{"compound": "ScRhPdPt", "space_group": "Pmmm", "method": "r2SCAN", "optical reflectivity R at 450 nm [%]": 60, "optical reflectivity R at 550 nm [%]": 53, "optical reflectivity R at 633 nm [%]": 48, "optical reflectivity R at 650 nm [%]": 49}
{"compound": "CaYRu2Si4", "space_group": "Pm", "method": "r2SCAN", "optical reflectivity R at 450 nm [%]": 41, "optical reflectivity R at 550 nm [%]": 41, "optical reflectivity R at 633 nm [%]": 42, "optical reflectivity R at 650 nm [%]": 42}
{"compound": "ErIrSn", "space_group": "P-62m", "method": "r2SCAN", "optical reflectivity R at 450 nm [%]": 48, "optical reflectivity R at 550 nm [%]": 43, "optical reflectivity R at 633 nm [%]": 40, "optical reflectivity R at 650 nm [%]": 40}
{"compound": "TiMo2", "space_group": "I4/mmm", "method": "r2SCAN", "optical reflectivity R at 450 nm [%]": 61, "optical reflectivity R at 550 nm [%]": 59, "optical reflectivity R at 633 nm [%]": 61, "optical reflectivity R at 650 nm [%]": 61}